Simulation summary

## rhombohedral AlF3, Mg_Al defect
HSE06 results
remark: a lower state may be missing; not checked against measurements
full width at half maximum of the emission band at 300 K for electron capture at charge 0: 1.11 eV

## cubic Sc2O3 (space group Ia-3, No. 206), Na_i defect
HSE06 results
remark: a lower state may be missing; the carriers may be the host's own; this method missed its lab check on levels
spectral width of the emission at T = 300 K (h⁺ capture, initial q = 0): 0.67 eV

## HfZrO4 (space group Cmmm), Ti on Zr's site
DD-RSH-CAM results
remark: this method missed its lab check on levels
spectral width of the emission at T = 300 K (h⁺ capture, initial q = -1): 0.78 eV

## cadmoselite (CdSe), Cr_Cd defect
HSE06 results
remark: this method missed its lab check on levels
full width at half maximum of the emission band at 300 K for electron capture at charge +1: 0.33 eV

## rutile TiO2 (space group P42/mnm), Ru on Ti's site
HSE06 results
full width at half maximum of the emission band at 300 K for electron capture at charge +1: 0.65 eV

## rutile MgF2 (space group P42/mnm), Mo on Mg's site
HSE06 results
full width at half maximum of the emission band at 300 K for electron capture at charge +2: 0.87 eV

## 4H-SiC, Au_Si defect, substitutional site 2b, coordination number 4 with C ligands, mean bond length at the site 1.89 Å
DD-RSH-CAM results
spectral width of the emission at T = 300 K (h⁺ capture, initial q = -1): 0.36 eV

## diamond (C), Au_i defect
HSE06 results
remark: a lower state may be missing; not converged with the cell's size; a charge may not be stable; the guest may have taken a host atom's site; this method missed its lab check on levels
spectral width of the emission at T = 300 K (h⁺ capture, initial q = 0): 0.78 eV

## corundum (Al2O3), Nb_Al defect
HSE06 results
full width at half maximum of the emission band at 300 K for electron capture at charge +2: 0.84 eV

## 2H-AlN, Ti_i defect
DD-RSH-CAM results
remark: a lower state may be missing; this method missed its lab check on levels
full width at half maximum of the emission band at 300 K for electron capture at charge +3: 0.70 eV

## zinc-blende InP (space group F-43m), Ag on In's site
HSE06 results
full width at half maximum of the emission band at 300 K for electron capture at charge -1: 0.21 eV

## h-BN (space group P63/mmc, No. 194), As_B defect
HSE06 results
remark: a charge may not be stable
full width at half maximum of the emission band at 300 K for electron capture at charge +1: 0.68 eV

## β-Ga2O3, Ti_Ga defect, 4i site, CN = 6 (O), mean d = 2.00 Å
HSE06 results
remark: this method missed its lab check on levels
spectral width of the emission at T = 300 K (h⁺ capture, initial q = 0): 0.70 eV

## monoclinic ZrO2 (space group P21/c), Ti on Zr's site
HSE06 results
remark: this method missed its lab check on levels
spectral width of the emission at T = 300 K (h⁺ capture, initial q = -1): 0.68 eV

## zinc blende AlAs (space group F-43m, No. 216), Si_As defect
HSE06 results
remark: not checked against measurements
full width at half maximum of the emission band at 300 K for electron capture at charge 0: 0.32 eV

## zinc indium gallium oxide (ZnInGaO4) (space group R3m, No. 160), Ba_In defect
HSE06 results
remark: not checked against measurements
full width at half maximum of the emission band at 300 K for electron capture at charge 0: 0.55 eV

## trigonal LiNbO3, Ta_Li defect
HSE06 results
spectral width of the emission at T = 300 K (h⁺ capture, initial q = +3): 0.58 eV

## zinc blende InAs (space group F-43m, No. 216), Cr_In defect
DD-RSH-CAM results
remark: this method missed its lab check on levels
spectral width of the emission at T = 300 K (h⁺ capture, initial q = -1): 0.19 eV

## B-Ta2O5, Fe_i defect
HSE06 results
remark: a lower state may be missing; this method missed its lab check on levels
spectral width of the emission at T = 300 K (h⁺ capture, initial q = +2): 0.72 eV

## zircon-type ZrSiO4, Y_Zr defect
DD-RSH-CAM results
remark: a lower state may be missing; a charge may not be stable; this method missed its lab check on levels
full width at half maximum of the emission band at 300 K for electron capture at charge 0: 0.83 eV

## cubic SrTiO3 (space group Pm-3m, No. 221), Cr_Ti defect
DD-RSH-CAM results
remark: this method missed its lab check on levels
full width at half maximum of the emission band at 300 K for electron capture at charge 0: 0.78 eV

## zinc blende GeSi, O_Ge defect
HSE06 results
remark: a less sure level
spectral width of the emission at T = 300 K (h⁺ capture, initial q = -1): 0.25 eV

## indium aluminum arsenide (In3AlAs4) (space group P-43m, No. 215), Sb_Al defect, alloy with an ordered atomic arrangement
HSE06 results
spectral width of the emission at T = 300 K (h⁺ capture, initial q = +1): 0.26 eV

## MgO (space group Fm-3m), interstitial Al
HSE06 results
remark: a lower state may be missing; a charge may not be stable; this method missed its lab check on levels
spectral width of the emission at T = 300 K (h⁺ capture, initial q = +2): 0.97 eV

## molybdenite (MoS2) (space group P63/mmc, No. 194), P_i defect
HSE06 results
remark: a lower state may be missing; this method missed its lab check on levels
full width at half maximum of the emission band at 300 K for electron capture at charge 0: 0.18 eV

## diamond cubic Si, As_i defect
HSE06 results
remark: a lower state may be missing; this method missed its lab check on levels
full width at half maximum of the emission band at 300 K for electron capture at charge +1: 0.24 eV

## wurtzite CdS (space group P63mc, No. 186), Cu_i defect
DD-RSH-CAM results
remark: a lower state may be missing; this method missed its lab check on levels
full width at half maximum of the emission band at 300 K for electron capture at charge +2: 0.38 eV

## bixbyite Y2O3, N_O defect
DD-RSH-CAM results
remark: this method missed its lab check on levels
spectral width of the emission at T = 300 K (h⁺ capture, initial q = -1): 0.67 eV

## InAl7N8 (space group Cm), Y on In's site, an ordered alloy
DD-RSH-CAM results
full width at half maximum of the emission band at 300 K for electron capture at charge +1: 0.61 eV

## B-Nb2O5, Ru_i defect
DD-RSH-CAM results
remark: a lower state may be missing; this method missed its lab check on levels
spectral width of the emission at T = 300 K (h⁺ capture, initial q = +3): 0.70 eV

## rutile SnO2, W_Sn defect
HSE06 results
spectral width of the emission at T = 300 K (h⁺ capture, initial q = +1): 0.65 eV

## diamond-cubic Ge, Pd_Ge defect
DD-RSH-CAM results
remark: an unsure finite-size correction; this method missed its lab check on levels
spectral width of the emission at T = 300 K (h⁺ capture, initial q = -1): 0.22 eV